Simulation summary

compound, space group, case, functional, remark, result
MgMoTeO₆, "P2₁2₁2, orthorhombic", antimony atom occupying a tellurium lattice site (Sb_Te), r²SCAN+rVV10 with HSE06 band edges, further charges may be stable, (+/-) level relative to the valence band maximum 2.01 eV; (+/-) level's depth below the conduction band minimum 2.19 eV
polar orthorhombic ZrO₂, -, oxygen self-interstitial (Oᵢ), r²SCAN with HSE06 band edges, -, "zero-phonon transition energy for electron capture by the q = 0 defect 2.98 eV; d_FC (electron capture, initial charge state 0) 2.80 eV"
K₃As, "P6₃/mmc, hexagonal", "(101̄0)-oriented surface, terminated by a half-occupied layer of K over K₂As, from the bulk band edges", HSE06, -, EA 1.6 eV
LaRu₂P₂, "I4/mmm, tetragonal", "(101)-oriented surface, terminated by P over Ru", r2SCAN, -, work function φ 4.6 eV
orpiment (As2S3), P21/c, interstitial S, HSE06, -, (2+/0) level relative to the valence band maximum 0.52 eV; (2+/0) level's depth below the conduction band minimum 2.20 eV; (0/2-) level relative to the valence band maximum 2.14 eV; (0/2-) level's depth below the conduction band minimum 0.58 eV
Cu3VSeS3, R3m, "(0001) surface, ending in 3 Cu over SeS3, from the bulk band edges", HSE06, -, IP 6.6 eV
MgCdSe₂, "R3m, rhombohedral", antisite selenium on the cadmium sublattice (Se_Cd), r²SCAN+rVV10 with HSE06 band edges, further charges may be stable, "PL FWHM (300 K, hole capture, initial charge -2) 0.37 eV"
CdSO4, Cmcm, "(112) surface, ending in O over O and O, from the bulk band edges", r2SCAN, -, EA 4.4 eV
wurtzite GaN, P63mc, Cd on Ga's site next to Mn on Ga's site, r2SCAN, -, binding energy E_b for Cd_Ga⁰ + Mn_Ga⁺ -> (Cd_Ga-Mn_Ga)⁺ (energy cost of separating the pair) 1.30 eV; binding energy E_b for Cd_Ga⁻ + Mn_Ga⁺ -> (Cd_Ga-Mn_Ga)⁰ (energy cost of separating the pair) 0.74 eV; binding energy E_b for Cd_Ga⁻ + Mn_Ga⁰ -> (Cd_Ga-Mn_Ga)⁻ (energy cost of separating the pair) 0.33 eV; binding energy E_b for Cd_Ga⁻ + Mn_Ga⁻ -> (Cd_Ga-Mn_Ga)²⁻ (energy cost of separating the pair) -0.47 eV
Pb₀.₈₅₇Cd₀.₁₄₃Se, "Fm3̄m, cubic", random alloy, r²SCAN+rVV10, -, alloy mixing energy E_mix 9.4 meV atom⁻¹; regular solution parameter Ω 0.153 eV per shared site; ρ 8.08 g/cm³; excess volume relative to Vegard's law 0.2 %
NiAsO₂, "P2/c, monoclinic", -, r2SCAN, -, first-neighbor distance r(As–O) 1.85 Å; first-neighbor distance r(Ni–O) 2.04 Å
V₅Ge₃, "I4/mcm, tetragonal", dilute Ga solute, r2SCAN, it replaces Ge, solution enthalpy at the solid solubility limit -0.14 eV; solute misfit volume 0.5 Å³ per solute atom
NaAlO₂, "Pna2₁, orthorhombic", "(110)-oriented surface, terminated by NaO over Na", r2SCAN, -, specific surface energy 1.4 J m-2
Zn₂TaN₃, "Cmc2₁, orthorhombic", antisite zinc on the tantalum sublattice (Zn_Ta), r²SCAN with HSE06 band edges, -, (3+/2+) level relative to the valence band maximum 0.62 eV; (3+/2+) level's depth below the conduction band minimum 2.88 eV; (2-/3-) level relative to the valence band maximum 2.34 eV; (2-/3-) level's depth below the conduction band minimum 1.16 eV
La₂AgP₂O, "C2/m, monoclinic", "(201̄)-oriented surface, terminated by La over P", r2SCAN, -, "shift of the outer La atoms toward the vacuum, relative to the slab midplane -0.09 Å"
BaSeS, "Cmcm, orthorhombic", -, r²SCAN+rVV10, -, 1L electron affinity 3.25 eV; layer height h from lowest to highest nucleus 6.93 Å; interlayer spacing in the crystal 9.51 Å; shortest interatomic distance between layers 3.37 Å